- CdZr4N6 [C2/m], (10-1) surface: PBEsol ionization energy 4.44 eV
- CuGaGe$_2$P$_4$ [I$\bar{4}$2m], (102) surface plane: r2SCAN ionization energy 5.17 eV
- CoCr(BO$_3$)$_2$ [P2/c], (11$\bar{2}$) surface plane: r²SCAN+U ionization energy 6.95 eV
- γ-nickel(II) orthosilicate, (100) surface plane: r²SCAN+U ionization energy 6.82 eV
- OsN3F2 [P-1], (001) surface: r²SCAN+rVV10 ionization energy 6.08 eV
- Zn$_5$CrSn$_5$N$_{12}$ [Pc], (010) surface plane, non-spin-polarized: r2SCAN ionization energy 5.24 eV
- B1 yttrium mononitride, (100) surface plane: r2SCAN ionization energy 3.33 eV
- Y$_3$ZrO$_6$ [R$\bar{3}$], (11$\bar{2}$0) surface plane: r²SCAN+rVV10 ionization energy 3.14 eV
- Mg$_2$CuAgSb$_2$ [I$\bar{4}$c2], (001) surface plane: r²SCAN+rVV10 ionization energy 4.21 eV
- Mg(BF4)2 [P-3m1], (0001) surface: r2SCAN ionization energy 11.23 eV
- Cu$_2$MgGeTe$_4$ [I$\bar{4}$2m], (001) surface plane: r²SCAN+rVV10 ionization energy 4.91 eV
- InSnSbO$_6$ [P4$_2$nm], (110) surface plane: r2SCAN ionization energy 7.42 eV